First-principles data

| Formula | Case | Theory | Remark | Result |
|---|---|---|---|---|
| oxidation of the Ge–H bond in the SiGe cluster model Ge(SiH3)3–H by HO2⁻ in water | 3 further explicit waters, etchant at 1 mol/L, one-step oxidation | LC-ωPBE-D3(BJ)/SMD//B3LYP-D4 | this method missed its lab check; the change with temperature is unreliable; ωB97M-V's barriers for Ge and SiGe are far above those from measured etch rates | base-10 logarithm of the per-bond Eyring rate in s⁻¹ at 80 °C and an etchant concentration of 1 mol L⁻¹ -10.7 |
| aqueous cleavage of the B-O bond of B(OH)2-OPO(OH)2 (a cluster model of borophosphosilicate glass) by water | 3 further explicit waters, in pure water, associative path | LC-ωPBE-D3(BJ)/SMD//B3LYP-D4 | this method missed its lab check; the change with temperature is unreliable | decadic logarithm of the Eyring–Polanyi rate per bond in s⁻¹ at 80 °C in neat water 9.0; decadic logarithm of the Eyring–Polanyi rate per bond in s⁻¹ at 160 °C in neat water 8.6 |
| Si–C bond hydrolysis of the low-k SiCOH model cluster SiF3-CH3 in liquid water | 1 further explicit water, in pure water, associative path | DLPNO-CCSD(T)/CBS//B3LYP-D4 plus ωB97M-V/SMD solvation | this method missed its lab check; the change with temperature is unreliable; a lower path may exist | decadic logarithm of the Eyring–Polanyi rate per bond in s⁻¹ at 80 °C in neat water -17.7; decadic logarithm of the Eyring–Polanyi rate per bond in s⁻¹ at 160 °C in neat water -13.5 |
| the aqueous cleavage of the Si-O bond of Si(OSiH3)(OH)F-OSiH3 (a cluster model of SiO2) by F⁻ | 3 further explicit waters, etchant at 1 mol/L, associative path | ωB97M-V/C-PCM//B3LYP-D4 | this method missed its lab check; the change with temperature is unreliable | base-10 logarithm of the per-bond Eyring rate in s⁻¹ at 80 °C and an etchant concentration of 1 mol L⁻¹ 1.8 |
| aqueous cleavage of the Zn-O bond of Zn(OH)(H2O)2-OGa(OH)2(H2O) (a cluster model of an oxide of In, Ga, Zn or Sn, such as IGZO or ITO) by F⁻ | 3 further explicit waters, etchant at 1 mol/L, a path on which the metal first binds the new group | PBE0-D3(BJ)/SMD//B3LYP-D4 | this method missed its lab check; the change with temperature is unreliable; the metal has fewer neighbors than in many solids, so may react far more easily than its film; the metal may hold too few waters; ωB97M-V's barriers on metals are below measured ones; forms with a further bridge, which can be much lower, were left out | base-10 logarithm of the per-bond Eyring rate in s⁻¹ at 80 °C and an etchant concentration of 1 mol L⁻¹ 6.9 |
| F⁻-mediated splitting of Si(OH)3-OSi(OH)3 (SiO2 model cluster) at its Si–O bond under aqueous conditions | no further explicit waters, etchant at 1 mol/L, associative path | LC-ωPBE-D3(BJ)/SMD//B3LYP-D4 | this method missed its lab check; the change with temperature is unreliable; with so few waters the separated reactants lie too high, so the etchant seems too reactive | base-10 logarithm of the per-bond Eyring rate in s⁻¹ at 80 °C and an etchant concentration of 1 mol L⁻¹ 5.6 |
| aqueous cleavage of the Si-N bond of SiH-NH at a corner of the cage Si4(NH)6, whose other corners bear H (a cluster model of silicon nitride) by acid hydrolysis with H3O⁺ | 3 further explicit waters, etchant at 1 mol/L, associative path | LC-ωPBE-D3(BJ)/SMD//B3LYP-D4 | this method missed its lab check; the change with temperature is unreliable; rough, as its top isn't a saddle; ωB97M-V's Si-N barriers are far below those from measured etch rates | base-10 logarithm of the per-bond Eyring rate in s⁻¹ at 80 °C and an etchant concentration of 1 mol L⁻¹ 12.0; base-10 logarithm of the per-bond Eyring rate in s⁻¹ at 160 °C and an etchant concentration of 1 mol L⁻¹ 11.4 |
| hydrolytic Ge–O scission in aqueous acid (H3O⁺) of the Ge(OH)3-OSiH3 cluster representing the oxide of SiGe | 3 further explicit waters, etchant at 1 mol/L, associative path | PBE0-D3(BJ)/SMD//B3LYP-D4 | this method missed its lab check; the change with temperature is unreliable; probably too high, as the hydronium must stay beside the bond | base-10 logarithm of the per-bond Eyring rate in s⁻¹ at 80 °C and an etchant concentration of 1 mol L⁻¹ 2.2; base-10 logarithm of the per-bond Eyring rate in s⁻¹ at 160 °C and an etchant concentration of 1 mol L⁻¹ 2.2 |
| the aqueous cleavage of the Si-O bond of Si(OSiH3)3-OSiH3 (a cluster model of SiO2) by OH⁻ | 3 further explicit waters, etchant at 1 mol/L, associative path | PBE0-D3(BJ)/SMD//B3LYP-D4 | this method missed its lab check; the change with temperature is unreliable | base-10 logarithm of the per-bond Eyring rate in s⁻¹ at 80 °C and an etchant concentration of 1 mol L⁻¹ 1.6 |
| water-induced Si–Si bond scission in the Si(OH)3-SiH2OH cluster model of silicon in aqueous solution | 3 further explicit waters, in pure water, associative path | DLPNO-CCSD(T)/CBS//B3LYP-D4 plus ωB97M-V/SMD solvation | this method missed its lab check; the change with temperature is unreliable | decadic logarithm of the Eyring–Polanyi rate per bond in s⁻¹ at 80 °C in neat water -6.8; decadic logarithm of the Eyring–Polanyi rate per bond in s⁻¹ at 160 °C in neat water -5.0 |
| the aqueous oxidation of the Si-H bond of SiH2(GeH3)-H (a cluster model of SiGe) by H2O2 | 3 further explicit waters, etchant at 1 mol/L, multistep oxidation | r2SCAN-D4/SMD//B3LYP-D4 | this method missed its lab check; the change with temperature is unreliable | base-10 logarithm of the per-bond Eyring rate in s⁻¹ at 80 °C and an etchant concentration of 1 mol L⁻¹ -2.3 |
| aqueous silicon–silicon bond oxidation in the Si(OH)F2–SiH3 cluster model of Si with peracetic acid as the oxidizer | 3 further explicit waters, etchant at 1 mol/L, multistep oxidation | r2SCAN-D4/SMD//B3LYP-D4 | this method missed its lab check; the change with temperature is unreliable | base-10 logarithm of the per-bond Eyring rate in s⁻¹ at 80 °C and an etchant concentration of 1 mol L⁻¹ 6.2 |